First-principles data

With r2SCAN on r2SCAN+rVV10 geometries, we obtain for a C atom (bonded to H and 2 C) of intact adsorbed hexafluoroacetylacetone (enol) on clean (001)-oriented monoclinic HfO2 surface (surface coverage 0.95 nm⁻²) (remark: the surface is metastable, as it has a lower form; at best metastable, as a reacted form is lower; a bond of the surface opens) a Bader charge on C in the ground state of -0.05 e, a net Bader charge of the core-ionized carbon atom, core-hole charge included of -1.22 e and an increase in the adsorbate's Bader electron population with the core hole (an overestimate of the charge transfer) of 0.23. Calculations on a C atom (in C8H13Pt; bonded to H, 2 C and Pt; one of 4 alike) of the adsorbed product of the step Pt(MeCp)Me3 → Pt(MeCp)Me2* + Me* on bare Rh(111) (coverage 1.01 per nm²) with r2SCAN on r2SCAN+rVV10 geometries (remark: the product may have lower forms) yield a Bader charge on C in the ground state of -0.10 e and a difference between the highest and lowest initial-state C 1s shifts of like atoms of 0.42 eV.